Simulation summary

Task: estimate the PBEsol ΔSCF on r2SCAN+rVV10 geometries result for a surface O atom (bonded to Si, and to Ru of the adsorbate; accepting an H bond from O; 0.5 Å below the adsorbate-free surface's top heavy atom) beside the adsorbed product of the step O-H* + Ru(EtCp)(dmpd) → O-Ru(EtCp)* + Hdmpd (dmpd = 2,4-dimethylpentadienyl) on α-cristobalite SiO2(101) with 4.9 single silanols per nm² (coverage 0.61 per nm²) (remark: its lab check passed, but had no case like this; the product may have lower forms).
Answer: O 1s core-level binding energy (CLBE, from the surface's pre-adsorption vacuum level, aligned to one measured peak) 535.97 eV and O 1s CLS relative to the substrate component -1.97 eV

Task: estimate the PBEsol ΔSCF on r2SCAN+rVV10 geometries result for a surface O atom (bonded to 3 Hf, and to Mo of the adsorbate; 1.1 Å below the adsorbate-free surface's top heavy atom) beside the adsorbed product of the step O-H* + MoF6 → O-MoF5* + HF on HfO2(-111) (monoclinic, hydroxylated, 2.3 terminal OH nm⁻² + 2.3 bridging OH nm⁻²) (coverage 0.76 per nm²) (remark: its lab check passed, but had no case like this; the product may have lower forms).
Answer: O 1s core-level binding energy (CLBE, from the surface's pre-adsorption vacuum level, aligned to one measured peak) 535.92 eV and O 1s CLS relative to the substrate component 0.57 eV

Q: What does HSE06 ΔSCF on r2SCAN+rVV10 geometries give for an O atom (in C2H6AlO3; bonded to 2 O) of the adsorbed product of the step O-AlMe2* + O3 → O-AlMe(OOOMe)* (earlier: AlMe3 monomer binds at O-H and loses Me as CH4) on α-Al2O3 (0001) (hydroxylated, bridging OH: 15.3 nm⁻²) (coverage 0.73 per nm²) (remark: its lab check passed, but had no case like this; the product may have lower forms; less sure, as electrons probably drifted into a level that the hole pulls down)?
A: The O 1s core-level binding energy (CLBE, from the surface's pre-adsorption vacuum level, aligned to one measured peak) is 538.61 eV and the O 1s CLS relative to the substrate component is 4.45 eV.

Task: estimate the r2SCAN ΔSCF on r2SCAN+rVV10 geometries result for an O atom (bonded to O, and to Ru of the surface) of intact adsorbed O3 on Ru(0001), with a quarter layer of O in hcp hollows (2×2) (coverage 0.99 per nm²) (remark: at best metastable, as a reacted form is lower).
Answer: BE(O 1s) relative to the Fermi edge with single-line experimental calibration 530.83 eV

Task: estimate the HSE06 ΔSCF on r2SCAN+rVV10 geometries result for a surface O atom (bonded to H and 2 Zr; donating an H bond to O; 0.1 Å above the adsorbate-free surface's top heavy atom) beside reacted H2O (split into OH (on Zr) and H (on O)) on bare monoclinic-phase ZrO2 (-111) substrate (coverage 0.75 per nm²) (remark: its lab check passed, but had no case like this; other products may be lower).
Answer: O 1s core-level binding energy (CLBE, from the surface's pre-adsorption vacuum level, aligned to one measured peak) 536.13 eV and O 1s CLS relative to the substrate component 0.95 eV

Q: What does r2SCAN ΔSCF give for an O atom (bonded to 4 Hf at 2.12 to 2.40 Å; 4.1 Å into the monoclinic HfO2(010) from the electrode's outer plane) in a stack of monoclinic HfO2(010) between Mo(110) electrodes (remark: atoms' shifts narrowly missed their lab check; one small model of the interface; the oxide's binding energies are probably too high)?
A: The O 1s XPS peak position in binding energy (EF = 0, calibrated to one measured peak) is 531.06 eV.

Q: What does r2SCAN ΔSCF on r2SCAN+rVV10 geometries give for a surface O atom (bonded to H and Ga, and to Si of the adsorbate; 0.5 Å below the adsorbate-free surface's top heavy atom) beside intact adsorbed SiCl4 on amorphous InGaZnO4 with 6.9 OH per nm² (coverage 0.86 per nm²) (remark: its lab check passed, but had no case like this; one small patch, and a learned potential made the glass; the surface is metastable, as it has a lower form; at best metastable, as a reacted form is lower)?
A: The O 1s core-level binding energy (CLBE, from the surface's pre-adsorption vacuum level, aligned to one measured peak) is 538.07 eV, the O 1s CLS relative to the substrate component is 3.53 eV, the O 1s initial-state shift vs. the substrate line is 2.05 eV and the final-state component of the O 1s CLS (referenced to the substrate line) is 1.48 eV.

Task: estimate the PBEsol ΔSCF on HSE06 geometries result for the mean line of the regular O atoms inside the amorphous SiO2 on the channel's upper face in a stack of film of HfO2 on SiO2-covered Si(110) (remark: one small model of the interface).
Answer: B.E. of the O 1s photoelectron line w.r.t. Ev of Si, after calibration to one measured line 532.32 eV

Task: estimate the r2SCAN ΔSCF on r2SCAN+rVV10 geometries result for a surface O atom (bonded to 3 Zn, and to Hf of the adsorbate; level with the adsorbate-free surface's top heavy atom) beside the adsorbed product of the step Hf(NEtMe)4 → Hf(NEtMe)3* + NEtMe* on clean wz-ZnO(10-10) surface (coverage 0.75 per nm²) (remark: its lab check passed, but had no case like this; the product may have lower forms).
Answer: O 1s core-level binding energy (CLBE, from the surface's pre-adsorption vacuum level, aligned to one measured peak) 535.26 eV, O 1s CLS relative to the substrate component -0.21 eV, O 1s initial-state shift vs. the substrate line -0.31 eV and final-state component of the O 1s CLS (referenced to the substrate line) 0.10 eV

Task: estimate the r2SCAN ΔSCF on r2SCAN+rVV10 geometries result for an O atom (in C3H9HfO3; bonded to C and Hf; one of 3 alike) of the adsorbed product of the step N-H* + Hf(OMe)4 → N-Hf(OMe)3* + MeOH on β-Si3N4(0001) with 6.0 NH2 and 6.0 NH per nm² (coverage 0.67 per nm²) (remark: its lab check passed, but had no case like this; the product may have lower forms).
Answer: O 1s core-level binding energy (CLBE, from the surface's pre-adsorption vacuum level, aligned to one measured peak) 534.45 eV